Simulation summary

A surface O atom (bonded to H and Si, and to Hf of the adsorbate; level with the adsorbate-free surface's top heavy atom) beside the adsorbed product of the step O-Hf(NEtMe)3* + H2 → O-HfH(NEtMe)2* + HNEtMe (earlier: Hf(NEtMe)4 binds at O-H and loses NEtMe as HNEtMe) on low-cristobalite SiO$_2$ (101) facet terminated by single silanols at 4.9/nm² (coverage 0.61 × 10¹⁴ cm⁻²) was studied in r2SCAN on r2SCAN+rVV10 geometries (remark: the product may have lower forms), where its Bader atomic charge q(O) in the electronic ground state equals -1.47 e and its Bader charge on O in the core-hole state, including the charge of the hole equals -1.05 e.

Within r2SCAN on r2SCAN+rVV10 geometries, a surface O atom (bonded to 5 Al; 2.2 Å below the adsorbate-free surface's top heavy atom) beside the adsorbed product of the step Hf(NEtMe)4 → Hf(NEtMe)3* + NEtMe* on bare α-Al2O3(0001) (coverage 0.73 per nm²) (remark: the product may have lower forms) is found to have a Bader atomic charge q(O) in the electronic ground state of -1.70 e and a Bader charge on O in the core-hole state, including the charge of the hole of -0.99 e.

Within DFT-r2SCAN, a N substitutional on S complexed with an O substitutional on S in 2H-molybdenum disulfide (2H polytype, at the measured lattice, charge -1, atom: O with 3 Mo at 2.08 Å and 1 N at 2.39 Å, part of the defect) is found to have a ground-state q$_{Bader}$(O) of -1.02 e.

A F substitutional on O complexed with a F interstitial defect in bixbyite indium oxide in #206 (net charge 0 e) was studied in DFT-r2SCAN, where its mean Bader charge per atom for 3 O atoms lying 3.1 Å from the defect center equals -1.28 e, its QTAIM charge of a single O atom 3.3 Å away from the defect centre equals -1.27 e, its QTAIM charge of a single O atom 3.4 Å away from the defect centre equals -1.28 e, its QTAIM charge of a single In atom 3.5 Å away from the defect centre equals 1.98 e, its QTAIM charge of a single O atom 3.5 Å away from the defect centre equals -1.28 e and its QTAIM charge of a single O atom 3.9 Å away from the defect centre equals -1.28 e.

An O atom (bonded to C, and to Mo of the surface) of intact adsorbed tricarbonyl(1,3-cyclohexadiene)ruthenium on clean Mo(110) (coverage 0.89 × 10¹⁴ cm⁻²) was studied in r2SCAN on r2SCAN+rVV10 geometries, where its Bader atomic charge q(O) in the electronic ground state equals -1.17 e, its Bader charge on O in the core-hole state, including the charge of the hole equals -0.78 e and its Bader electrons gained by the adsorbate upon core-hole creation (overestimates the charge transfer) equals 0.85.

A Hf substitutional on In complexed with a Ga monovacancy in InGaZnO$_4$ (IGZO) in #10 (q = -2 defect on the In lattice site with d(In–O) = 2.15–2.21 Å (×6), Ga/Zn row-ordered model) was studied in DFT-r2SCAN, where its QTAIM charge of a single O atom 1.3 Å away from the defect centre equals -1.24 e, its QTAIM charge of a single O atom 1.5 Å away from the defect centre equals -1.29 e, its QTAIM charge of a single O atom 2.7 Å away from the defect centre equals -1.31 e, its QTAIM charge of a single O atom 2.8 Å away from the defect centre equals -1.32 e, its QTAIM charge of a single Zn atom 2.9 Å away from the defect centre equals 1.33 e and its QTAIM charge of a single Ga atom 2.9 Å away from the defect centre equals 1.92 e.

A P substitutional on Hf in baddeleyite-type hafnium oxide (net charge +1 e) was studied in DFT-r2SCAN, where its QTAIM charge of a single O atom 1.5 Å away from the defect centre equals -1.49 e, its mean Bader charge per atom for 3 O atoms lying 1.6 Å from the defect center equals -1.48 e, its QTAIM charge of a single O atom 2.9 Å away from the defect centre equals -1.28 e, its QTAIM charge of a single Hf atom 3.0 Å away from the defect centre equals 2.63 e, its mean Bader charge per atom for 2 O atoms lying 3.0 Å from the defect center equals -1.29 e and its QTAIM charge of a single O atom 3.2 Å away from the defect centre equals -1.36 e.

Within DFT-r2SCAN, a F substitutional on O complexed with a Si substitutional on Hf in ordered Hf$_{0.5}$Zr$_{0.5}$O$_2$ in #7 (ferroelectric orthorhombic phase with alternating (001) planes of Hf and Zr, q = -1, at the O site neighboring 2 Hf at 2.13–2.25 Å and 2 Zr at 2.13–2.26 Å) is found to have a QTAIM charge of a single O atom 2.0 Å away from the defect centre of -1.48 e, a QTAIM charge of a single O atom 2.3 Å away from the defect centre of -1.29 e, a QTAIM charge of a single Zr atom 2.4 Å away from the defect centre of 2.66 e, a QTAIM charge of a single Zr atom 2.7 Å away from the defect centre of 2.68 e, a QTAIM charge of a single Hf atom 2.7 Å away from the defect centre of 2.66 e and a QTAIM charge of a single O atom 2.8 Å away from the defect centre of -1.27 e.

An O atom (bonded to C and Si; one of 2 alike) of gaseous diethoxy(methyl)silane (SiHMe(OEt)2) (molecule in vacuo) was studied in r2SCAN on r2SCAN+rVV10 geometries, where its Bader atomic charge q(O) in the electronic ground state equals -1.39 e and its Bader charge on O in the core-hole state, including the charge of the hole equals -0.78 e.

Within DFT-r2SCAN, an O atom (bonded to 1 Ti at 1.80 Å and 2 Al at 1.88 to 1.96 Å; 1.9 Å into the amorphous Al2O3 from the electrode's outer plane) in a stack of amorphous Al$_2$O$_3$ sandwiched between TiN(001) electrodes with 5.2 additional O atoms/nm² (remark: one small model of the interface; the stack has a lower, rebuilt form) is found to have a net atomic charge of O from Bader analysis of the ground state of -1.40 e and an on-site electron population difference, core-hole state minus ground state, in bands within ~1 eV of E$_F$ of 0.00.

Within DFT-r2SCAN, a H interstitial defect complexed with an O interstitial defect in Ge (germanium) (at the measured lattice, charge +1, atom: O with 1 H at 0.98 Å and 2 Ge at 1.91 Å, part of the defect) is found to have a ground-state q$_{Bader}$(O) of -1.27 e.

An O atom (in H2O, which has no bond to the surface; bonded to 2 H; donating an H bond to O) of reacted H2O2 (split into O (on Si) and H2O (with no bond to the surface)) on silicon (100) surface in the 2×1 reconstruction with one hydrogen atom bonded to each dimer atom (coverage 0.85 × 10¹⁴ cm⁻²) was studied in r2SCAN on r2SCAN+rVV10 geometries (remark: other products may be lower), where its Bader atomic charge q(O) in the electronic ground state equals -1.25 e, its Bader charge on O in the core-hole state, including the charge of the hole equals -0.87 e and its Bader electrons gained by the adsorbate upon core-hole creation (overestimates the charge transfer) equals 0.11.

A Ge substitutional on Zr complexed with a N substitutional on O in m-zirconia (O site (4 × Zr, 2.15–2.27 Å), q = -1) was studied in DFT-r2SCAN, where its QTAIM charge of a single O atom 2.2 Å away from the defect centre equals -1.32 e, its mean Bader charge per atom for 2 O atoms lying 2.4 Å from the defect center equals -1.32 e, its QTAIM charge of a single O atom 2.6 Å away from the defect centre equals -1.31 e, its QTAIM charge of a single Zr atom 2.8 Å away from the defect centre equals 2.63 e, its QTAIM charge of a single O atom 2.8 Å away from the defect centre equals -1.29 e and its QTAIM charge of a single Zr atom 2.9 Å away from the defect centre equals 2.63 e.

Within r2SCAN on r2SCAN+rVV10 geometries, an O atom (bonded to S) of gaseous thionyl chloride (SOCl2) (isolated molecule) is found to have a Bader atomic charge q(O) in the electronic ground state of -1.18 e and a Bader charge on O in the core-hole state, including the charge of the hole of -0.69 e.

Within r2SCAN on r2SCAN+rVV10 geometries, an O atom (bonded to C and Al, and to Ti of the surface) of intact adsorbed AlMe2(OiPr) on bare TiN(100) (coverage 0.86 per nm²) (remark: the hole is probably overscreened in this small cell) is found to have a Bader charge on O in the core-hole state, including the charge of the hole of -0.81 e and a Bader electrons gained by the adsorbate upon core-hole creation (overestimates the charge transfer) of 0.33.

A Ti monovacancy in anatase titanium dioxide in #141 (charge -4, atom: O with 2 Ti at 1.81 to 1.83 Å, 2.0 Å from the defect) was studied in DFT-r2SCAN, where its ground-state q$_{Bader}$(O) equals -1.01 e and its O Bader charge variation ΔQ with respect to the perfect lattice equals 0.15 e.